Computed values

## S3O4Cl4 in P1
HSE06 results
calculated Eg: 3.6 eV

## Ga1 Na1 O6 Ti2 in Amm2, compare: mixture
LDA against the same mixture results
energy above the competing phase assemblage in the local-density approximation: 55 meV atom⁻¹

## B1 Be4 Ir3 in Cmmm
PBE results
V/N: 10 Å3/atom

## Be3 Mo1 in R3̄m
PBE results
crystal density: 5.18 g/cm³
decomposition energy ΔEd (compound minus competing phases): 232 meV atom⁻¹
E_coh: 4.39 eV/atom
density of states at the Fermi energy: 0.37 per eV per atom

## B1 N4 Ni1 Sc4 in P4/nmm
r2SCAN results
V/N: 11 Å3/atom

## Rb2FeCl6 in I4/mmm
PBE results
heat of formation: -1.3 eV/atom

## BaSmFe2O5 in P4/mmm
HSE06 results
crystal density: 6.82 g/cm³
decomposition energy ΔEd (compound minus competing phases): 11 meV atom⁻¹

## As2 Cd1 Te4 in R3̄m
r2SCAN results
crystal density: 6.28 g/cm³
decomposition energy ΔEd (compound minus competing phases): 72 meV atom⁻¹
E_coh: 2.36 eV/atom

## Zr2Os3Al in P63/mmc
r2SCAN results
max. atomic moment: 0.50 μ_B
μ_0M_s: 0.18 T
absolute DOS spin polarization at EF: 15 %
energy of the lowest non-ferromagnetic order relative to the ferromagnetic state: 2 meV per magnetic atom

## Ag2 Ba1 Ga1 Te4 in I4̄2m
r2SCAN results
B0: 37 GPa

## MnGeN2 in I-42d
r2SCAN results
maximum altermagnetic spin splitting: 0.14 eV
energy gain of the most stable altermagnetic configuration over the lowest non-altermagnetic one: 55.1 meV per magnetic atom

## K1 O2 Sm1 in R3̄m
HSE06 results
remark: 4f levels left out
calculated smallest direct gap: 5.38 eV

## B1 P2 Ta6 in P6̄2m
r2SCAN results
heat of formation: -0.6 eV/atom

## K2Hg3Ge2S8 in C2
r2SCAN+rVV10 results
heat of formation: -0.7 eV/atom

## Cr1 Li1 O4 Si1 in Imma
r2SCAN+U results
μ_0M_s: 0.00 T
energy of the lowest non-ferromagnetic order relative to the ferromagnetic state: -49 meV per magnetic atom

## Ag1 Cl6 Tl2 V1 in C2/m
r2SCAN+U results
crystal density: 4.63 g/cm³
decomposition energy ΔEd (compound minus competing phases): -7 meV atom⁻¹

## Cs2 Pb2 S3 in C2
HSE06 results
calculated Eg: 2.2 eV

## Ba4 Mn3 O10 in Cmce
r2SCAN results
calculated smallest direct gap: 2.24 eV

## LiAgTe in F-43m
HSE06 results
calculated smallest direct gap: 1.62 eV

## Cr1 O2 Sr1 in Cmcm
r2SCAN+U results
crystal density: 4.82 g/cm³
decomposition energy ΔEd (compound minus competing phases): 174 meV atom⁻¹

## Th2SbON in I-4m2
r2SCAN+D4 results
net magnetization: 0.0 μB per atom

## V₃HC₂O₂ in P3̄m1
PBE results
elastic shear modulus: 100 GPa
Young's modulus: 264 GPa

## Ag1 P1 S3 in C2/m
r2SCAN+D4 results
crystal density: 3.69 g/cm³
decomposition energy ΔEd (compound minus competing phases): 1 meV atom⁻¹

## Cu1 Hg1 S1 Sb1 Se2 in Cmc2₁
HSE06 results
calculated Eg: 1.2 eV

## Bi1 K1 Zn1 in P6̄m2
LDA results
V/N: 31 Å3/atom

## LiNdO2 in Cmcm
r2SCAN results
crystal density: 5.71 g/cm³

## RbAsF6 in R-3
HSE06 results
calculated smallest direct gap: 8.35 eV

## C1 Ga3 Mo2 Ta3 in P6₃/mcm
PBE results
crystal density: 11.88 g/cm³
decomposition energy ΔEd (compound minus competing phases): 0 meV atom⁻¹
E_coh: 6.20 eV/atom
density of states at the Fermi energy: 0.55 per eV per atom

## Br3 Cs1 In1 in Fm3̄m
r2SCAN results
V/N: 38 Å3/atom

## CuCoO2(OH)2 in Pm
r2SCAN+rVV10 results
net magnetization: 0.0 μB per atom

## Cr1 H7 Sc1 V1 in Cmcm
r2SCAN results
max. atomic moment: 2.45 μ_B
μ_0M_s: 0.00 T
absolute DOS spin polarization at EF: 0.0 %
energy of the lowest non-ferromagnetic order relative to the ferromagnetic state: -88 meV per magnetic atom

## vacancy-ordered double perovskite cesium hexaiodotitanate
r2SCAN results
net magnetization: 0.0 μB per atom